Calculated properties

Compound	Symmetry	Case	Theory	Remark	Result
hafnium nickel germanide (Hf3Ni4Ge4)	Immm	-	DFT (r2SCAN)	-	formation energy -0.70 eV per atom
CuZn3Hg2Mg2S8	Pm	same cell size and shape as Mg2Hg2Zn3CdS8	DFT (r2SCAN)	-	reflectance at 589 nm 16.11 %; refractive index at 589 nm 2.308; extinction coefficient at 589 nm 0.249; refractive index at 193 nm 2.560; extinction coefficient at 193 nm 1.322
EuMg5 intermetallic	P6/mmm	-	hybrid DFT (HSE06)	-	lowest optical phonon at the zone centre (negative if imaginary) 55.78 cm⁻¹
vanadium gold aluminum carbide (V4AuAlC2)	P-6m2	-	MACE-MPA-0 (machine-learned potential)	-	elastic constant C44 76.16 GPa; Poisson's ratio (Hill average) 0.300; longitudinal speed of sound in a polycrystal 6.206 km/s; transverse speed of sound in a polycrystal 3.315 km/s; elastic Debye temperature 476.1 K
Pt3Al4 intermetallic	R-3m	-	hybrid DFT (HSE06)	doubtful: it includes the strain energy of another functional's geometry	formation energy -1.11 eV per atom
titanium tin nitride (Ti2SnN)	P6_3/mmc	+2% equibiaxial strain in (0001)	DFT (PBEsol)	-	density of states within about 0.2 eV of the Fermi level 0.687 states/eV per atom; energy relative to the unstrained cell 8.794 meV/atom; mean in-plane stress, positive in tension 5.342 GPa
La3RhIn3Sn2 intermetallic	P-62m	-	DFT (PBEsol)	-	formation energy -0.74 eV per atom
barium lead sulfide (Ba2PbS3)	P-3m1	-	PBEsol+D3(BJ)	-	elastic constant C33 80.91 GPa; elastic constant C44 47.40 GPa; Poisson's ratio (Hill average) 0.287; longitudinal speed of sound in a polycrystal 4.186 km/s; transverse speed of sound in a polycrystal 2.289 km/s; elastic Debye temperature 247.5 K
CsVAs2O7	C2	+1.5% biaxial strain in the (010) plane	vdW-DF-cx	-	net magnetic moment 0.18 μB per atom
SbOBr	P4/nmm	+4.5% biaxial strain in the (001) plane, other dimensions held	HSE12	-	mean electron effective mass 0.35 electron masses
SnAg2Ba2Se4S	Cm	-	PET-OMAD-S (machine-learned potential)	-	lowest optical phonon at the zone centre (negative if imaginary) 32.61 cm⁻¹
scandium titanium arsenide (Sc2TiAs3)	I4/mmm	-	LAK	-	calculated band gap 0.00 eV